vdW-DF-cx run on Zr4Ti4SiGe3 (I4mm) (remark: doubtful: it includes the strain energy of another functional's geometry) finished: mixing enthalpy with respect to P4/nmm ZrTiSi and P4/nmm ZrTiGe = -0.009 meV per atom